Computed values

the reaction Rh(MeCp)(chd)* + O* → Rh(cyclo[C(CH2)CHCHCHCH])(chd)* + OH* on Rh(211) precovered with 7.9 O per nm², 1.78 nm² cell, chd: 1,3-cyclohexadiene / harmonic transition-state theory on RPBE//rev-vdW-DF2 (remark: the layer rearranges into a higher form than its reference, and a lower one may exist; an adsorbate's ring lies on the surface, and has nearly left its metal; may be too fast, as any rise to the separated fragments isn't counted) / log10(kf/s⁻¹) at 200 °C, per site at unit coverages 4.6 / log10(kf/s⁻¹) at 300 °C, per site at unit coverages 6.0 / log10(kf/s⁻¹) at 400 °C, per site at unit coverages 7.1
oxygen interstitial close to the amorphous Al2O3/amorphous SiO2 interface, 2.0 Å into the amorphous Al2O3 from interface 1, bonded to 3 Al at charge +2, bonded to 4 Al at charge -2 / r2SCAN (remark: one site in one model; a metastable level in HSE06; the glass itself may hold the carrier; includes a wider rearrangement of the stack; not converged with the cell's size; an unsure charge correction; the same calculation in HSE06 missed its lab check) / thermodynamic charge-state transition energy (-1/-2) measured from the valence band top of amorphous Al2O3 0.04 eV
MgO, nearest-neighbor V(O)–Na(Mg) pair, charge +1, atom: O with 5 Mg at 2.01 to 2.09 Å and 1 Na at 2.17 Å, 2.2 Å from the defect / r2SCAN ΔSCF (remark: such values missed their lab check) / O 1s BE shift vs. pristine crystal -0.15 eV / initial-state O 1s binding-energy shift with respect to the pristine crystal -0.20 eV / final-state term of the O 1s CLS (referenced to the defect-free bulk) 0.05 eV
clean TiN(100), N atom (in C2H6N; bonded to 2 C, and to Ti of the surface) of the adsorbed product of the step Hf(NMe2)3* → Hf(NMe2)2* + NMe2* (earlier: Hf(NMe2)4 dissociates at its bond to NMe2), coverage 0.86 per nm² / r2SCAN on r2SCAN+rVV10 geometries (remark: the program warned about the relaxation's electronic state; the product may have lower forms) / ground-state partial charge on N from Bader analysis -1.23 e / q_Bader(N) with the core hole (hole charge included) -1.19 e / ΔN_Bader of the adsorbate (core-hole state minus ground state, overestimates charge transfer) 0.62
hexagonal VSi2 (#180), C(Si) defect / r2SCAN (remark: not checked against measurements) / E_f − E_f,min for C sites, Si-rich limit bounded by zero native defect formation energy 2.40 eV
aluminum (110) (clean starting surface, added fluorine coverage 8.9 nm⁻²), recoil ejection of AlF from the surface, kick along the outward normal to the group AlF as a whole with ligands that it shared with its neighbours, which has 7 Al-Al and 1 F-Al bonds to the surface and whose Al lies 4.31 Å below the highest atom, 0.90 nm² cell at 0 K, one trajectory after a recoil of 6.032 eV / r2SCAN molecular dynamics / net rise of the AlF over the first 206.67 fs 3.50 Å / net rise of the AlF over the first 321.09 fs 4.00 Å / net rise of the AlF over the first 422.43 fs 4.51 Å / net rise of the AlF over the first 474.73 fs 5.02 Å / net rise of the AlF over the first 517.23 fs 5.51 Å / net rise of the AlF over the first 559.73 fs 6.04 Å
rutile MgF2 (#136), Bi(Mg) defect / DD-RSH-CAM / spectral width of the emission at T = 300 K (h⁺ capture, initial q = 0) 0.86 eV
(CH3)3CNH2* → CH3C(CH2)(CH3)NH2* + H* on Ru(0001) at a DMPD precoverage of 1.3 nm⁻², 1.59 nm² cell, dmpd: 2,4-dimethylpentadienyl / rev-vdW-DF2 (remark: this method missed its lab check on clean surfaces' barriers; any barrier to entering the layer is left out) / transition-state energy relative to the gas-phase reactant -0.57 eV
acac_ad + CH3CH2OH_ad → Hacac_ad + CH3CH2O_ad on the (111) surface of Cu, Hacac: acetylacetone (enol), acac: acetylacetonate / rev-vdW-DF2 (remark: not checked against measurements) / surface reaction energy ΔE, each adsorbate in its own cell -0.19 eV
Mo((CH3)3CN)(N(CH3)2) adsorbed on Mo/Si-terminated tetragonal MoSi2(110) / rev-vdW-DF2 / shortest Mo-Si distance (adsorbate Mo, surface Si) 2.36 Å / nearest-neighbour distance from adsorbate Mo to surface Mo 2.88 Å / shortest N-Mo distance (adsorbate N, surface Mo) 2.03 Å / longest carbon-carbon bond length in the adsorbate 1.54 Å / maximum Mo-N bond length within the adsorbate 2.17 Å / maximum C-N bond length within the adsorbate 1.48 Å
amorphous Ga-Zn-O with Ga:Zn = 2:1, O atom (bonded to 3 Ga at 1.84 to 1.94 Å), defect-free, quenched sample 4 / r2SCAN (remark: such values missed their lab check; a learned potential made the glass) / ¹⁷O quadrupolar coupling constant C_Q 4.20 MHz / asymmetry ηQ of the quadrupole coupling tensor 0.40
elementary step CH3CH2OH* → CH3CHOH* + H* on N(CH3)2-covered Mo(110) with 4.5 preadsorbed N(CH3)2 per nm², 1.12 nm² cell / rev-vdW-DF2 (remark: this method missed its lab check on clean surfaces' barriers; the layer rearranges into a higher form than its reference, and a lower one may exist) / transition-state energy relative to the adsorbed reactant 0.78 eV / reverse activation barrier from the separately adsorbed products 1.00 eV / transition-state energy relative to the gas-phase reactant 0.46 eV
CH3C(O)O* → CH2C(O)O* + H* on Pt(111) / harmonic transition-state theory on RPBE//rev-vdW-DF2 / log10(k1/s⁻¹), forward step, T = 200 °C -6.3 / log10(k1/s⁻¹), forward step, T = 300 °C -3.1 / log10(k1/s⁻¹), forward step, T = 400 °C -0.8 / log10(k_rev/s⁻¹) at 300 °C, per site at unit coverages 5.9
TiF4(ads) on Al3Ti(110) with Al termination and a precoverage of 17.1 Al/nm², 1.4 nm² cell / rev-vdW-DF2 (remark: this method missed its lab check on clean surfaces) / energy of adsorption (negative = exothermic) -0.40 eV
polar Pca2₁ phase of HfO2 with 6.25 cat.% Mg and compensating vacancies on 3.12% of O sites, (111) film at +2% biaxial strain, one quasi-random Hf30Mg2O62 cell, uniform polarization reversal with the polar and spacer layers swapping roles / PBEsol (remark: not checked against measurements) / energy of the switched state referenced to the as-built state, dopants staying on the same sites 26.7 meV per formula unit / spontaneous polarization Ps (half the switched charge along c) 42.4 μC cm⁻²
8-formula-unit CaTiO3 perovskite supercell with 2 Sr substituted for Ca and 2 Zr for Ti, one quasi-random cell, stress-free, space group Cc, pseudocubic axes a ≤ b ≤ c / PBEsol on r2SCAN+rVV10 geometries (remark: not checked against measurements) / mean Sr Born charge Z* parallel to a 2.43 e / average Born effective charge of Sr along the b axis 2.43 e / average Born effective charge of Sr along the c axis 2.61 e / mean Ca Born charge Z* parallel to a 2.49 e / average Born effective charge of Ca along the b axis 2.49 e / average Born effective charge of Ca along the c axis 2.56 e